Simulation summary

compound & symmetry & method & result \\
\hline
Zr3Al5 & I4/mmm & r2SCAN & nearest neighbours (Zr–Al) 2.89 Å \\
C20H40N4P2 & P-1 & r2SCAN+rVV10 & nearest neighbours (C–H) 1.08 Å; nearest neighbours (C–N) 1.41 Å; nearest neighbours (P–N) 1.74 Å \\